Computed values

crystal; symmetry; system; lab value; theory; calculated band gap [eV]
CuLa2LiO2S2; P-4m2; +1.6% (100) biaxial strain, out-of-plane dimension fixed; -; r²SCAN; 2.33
ZrAl3; P4/mmm; -; ZrAl3 (tetragonal, I4/mmm): band gap = 0 eV (a metal, no gap); HSE06; 0.00
TaCu3S2Te2; Cmm2; under uniaxial strain of +1.5% in the [010] direction; -; r²SCAN; 1.37
SbPO5; P4/nmm; -; -; HSE06; 3.53
Ga4InPAs4; R3m; -; -; WC; 0.00
Al2B3N5; I-4m2; -; -; HSE06; 3.77
Nb3Ru4Cu; I4/mmm; -; -; optB88-vdW; 0.00
AlSiCN; P3m1; -; -; HSE06; 4.51
In5AlAs3Bi3; P3m1; -; -; HSE06; 0.00
LiCd2GaS4; I-42m; -1.5% biaxial strain in the (001) plane; -; HSE06; 3.04
Ga4InP5; I-4m2; -; -; PBEsol; 1.31
SnZrGe2O8; Imm2; -; -; HSEsol; 3.38
BiCuS2; Pnma; -; band gap = 1.65 eV; sX-LDA; 1.30
BaAgBiSe3; P21/m; -; -; HSE06; 1.54
hexagonal WC; P-6m2; +2.4% uniaxial strain along [0001]; unstrained WC (P-6m2): band gap = 0 eV (a metal, no gap); r²SCAN; 0.00
SnAlAgTe3S; P1; -; -; HSE06; 1.70
AlRhCaSi2; I-4m2; -; -; HSE06; 0.00
Sn2Ge3SeTe4; R3m; biaxially strained by -1.6% in the (11-20) plane; -; HSE06; 0.36
PdPtSi4; P4/mmm; -; -; PBEsol; 0.00
PtSnS3Se; Cm; -; -; optB86b-vdW; 0.45
Zn6S5O; Pm; -; -; r2SCAN50+SOC; 4.84
A15 BiNb3; -; -; band gap = 0 eV (A15, a metal, no gap); HSEsol; 0.00
Cu2Ga2STe3; C2; -; -; HSE06; 1.43
Sn2S3Se; Ima2; -3% biaxial strain in the (001) plane, other dimensions held; -; HISS; 1.59